TbNi3GaB in P6/mmm, interstitial C; r2SCAN (remark: in a cell of 12 atoms); E_bind (single C interstitial): -1.47 eV; V(host + one C atom) − V(host): 8.7 Å^3
Ho₆Ni₁₃Ga₃ in Cmcm, C in an interstitial position; r2SCAN (remark: 4f moments left out); E_bind (single C interstitial): 0.68 eV; V(host + one C atom) − V(host): -2.0 Å^3; M_tot(host cell + one C atom) − M_tot(host cell): 0.27 μB